With r2SCAN meta-GGA, we obtain for Ba3ZnTa2O9 (barium zinc tantalum oxide) in #164 a ΔHf of -3.11 eV per atom.
With r²SCAN+rVV10, we obtain for R-3m CsICl2(11-20) on P4/nmm ThOTe(001) a work of separation of 0.201 J/m², a closest atomic contact across the interface of 3.72 Å and an interface dipole potential of -0.0117 eV.
With r2SCAN meta-GGA, we obtain for the (110) surface of Fe5SiB2 in I4/mcm a surface energy σ of 2.43 J/m².
With r²SCAN+rVV10 with HSE06 band edges, we obtain for an InSe(0001) (P-6m2)/GeS(001) (Pnma) junction a ΔEv (InSe relative to GeS) of -0.606 eV and a ΔEc (InSe relative to GeS) of -1.19 eV.
With r²SCAN+rVV10 with HSE06 band edges, we obtain for I4/mcm Fe2B(101) on Pna21 ZnGeN2(100) (remark: this method failed a lab check: a barrier's change between two metals on one substrate) a Schottky barrier to the conduction band of 1.26 eV and a Schottky barrier to the valence band of 2.01 eV.
With r²SCAN+rVV10 with HSE06 band edges, we obtain for a ZnTe(110) (F-43m)/Ca2Ta2O7(110) (Fd-3m) junction a ΔEv (ZnTe relative to Ca2Ta2O7) of 2.16 eV and a ΔEc (ZnTe relative to Ca2Ta2O7) of 0.481 eV.
With r²SCAN+rVV10, we obtain for AgCu2PS4(010) (Pmn2_1) on a CuSbS2(001) (Pnma) substrate a work of separation of 0.726 J/m², a closest atomic contact across the interface of 2.28 Å and an interface dipole potential of 0.0226 eV.
Calculations on Ibam Ba2ZnAs2(010) on Pm-3m Ca3SnO(100) with r²SCAN+rVV10 yield a work of separation of 0.711 J/m², a closest atomic contact across the interface of 2.51 Å and an interface dipole potential of -0.0834 eV.
With r²SCAN+rVV10, we obtain for Mg(0001) (P6_3/mmc) on a WSi2(001) (I4/mmm) substrate a work of separation of 2.21 J/m², a closest atomic contact across the interface of 2.59 Å and a contact potential Vc of -0.780 eV.
With r2SCAN meta-GGA, we obtain for TlInS2 (thallium indium sulfide) in #166 a ρ of 6.56 g/cm3, an energy above the convex hull of competing phases of -18 meV/atom and an E_coh per atom of 3.30 eV per atom.
With r²SCAN+rVV10, we obtain for La2Zr2O7(110) (Fd-3m) on a Ca3WO6(010) (P2_1/c) substrate a work of separation of 1.01 J/m², a closest atomic contact across the interface of 2.01 Å and an interface dipole potential of -0.274 eV.
Calculations on the Ge/Si1−xGex (x = 0.21875) heterojunction, (001) orientation, at the in-plane lattice constant of Si0.3125Ge0.6875 with HSE06 with spin–orbit coupling yield a ΔEc (Si0.78125Ge0.21875 relative to Ge) of -0.538 eV, a ΔEv (Ge relative to Si0.78125Ge0.21875) of 0.584 eV, a computed band gap Eg of Ge of 0.699 eV and a computed band gap Eg of Si0.78125Ge0.21875 of 0.746 eV.